Simulation summary

the reaction Sc(C2H5)Cl2* → ScCl2* + C2H5* on Al/Sc-terminated Al3Sc(111) was studied in rev-vdW-DF2 (remark: a stray imaginary mode, so a lower structure may lie near), where its length of the breaking Sc-C bond in the transition state equals 3.22 Å, its TS imaginary mode frequency with a frozen slab (absolute value) equals 143 cm⁻¹, its net adsorbate charge at the transition state from Bader analysis equals -0.76 e and its ZPE(TS) − ZPE(reactant state) equals -0.03 eV.